DFT results

DFT (PBEsol) gives monoclinic LaBS<sub>3</sub> in C2/m a formation energy of -1.32 eV per atom.
SCAN+rVV10 predicts that trigonal thallium gallium aluminum phosphide TlGaAlP<sub>3</sub> in P3m1 has a calculated smallest direct gap of 0.837 eV.
hybrid DFT (HSE06) gives Ti6AuTe2 in P-62m (remark: doubtful: the average over energy may be far from the value at the Fermi level itself, and can even change the other way) a density of states within about 0.2 eV of the Fermi level of 0.318 states/eV per atom.
hybrid DFT (HSE06) predicts that orthorhombic beryllium cadmium oxide BeCd<sub>2</sub>O<sub>3</sub> in Imm2 (-2.4% biaxial strain in the (001) plane) has a longest distance from O to its first shell of neighbours of 1.797 Å and a strain normal to the (001) plane of 2.970 %.
r2SCANh predicts that monoclinic magnesium tungsten sulfide MgWS<sub>4</sub> in P2/c (remark: doubtful) has a calculated smallest direct gap of 0.553 eV.
optB86b-vdW predicts that monoclinic Sc<sub>2</sub>Te<sub>2</sub>Se in Cc has a formation energy of -1.36 eV per atom.
PET-MAD-S 1.6+D3(BJ) (machine-learned potential) predicts that Fr4ZnSb2 in R-3m (remark: without LO-TO splitting) has a highest zone-center phonon frequency of 303 cm⁻¹.
DD-RSH-CAM gives rhombohedral cesium copper bismuth chloride CsCu<sub>2</sub>BiCl<sub>6</sub> in R-3 (at 1.5 GPa) a calculated band gap of 5.51 eV.
DFT (PBEsol) gives tetragonal Zr-Ag-Cd compound Zr<sub>2</sub>AgCd in P4/mmm a formation energy of -0.11 eV per atom.
hybrid DFT (HSE06) gives orthorhombic Zr-Ag-In-Sn compound ZrAgInSn in Pmmm a calculated band gap of 0.00 eV.
DFT (LDA) gives rhombohedral potassium bismuth selenide KBiSe<sub>2</sub> in R3m a formation energy of -0.79 eV per atom.
DFT (LDA) gives tetragonal calcium tin selenide CaSnSe<sub>2</sub> in P4/mmm an elastic constant C44 of 16.42 GPa, a Poisson's ratio (Hill average) of 0.276, a longitudinal speed of sound in a polycrystal of 4.389 km/s, a transverse speed of sound in a polycrystal of 2.443 km/s and an elastic Debye temperature of 276.6 K.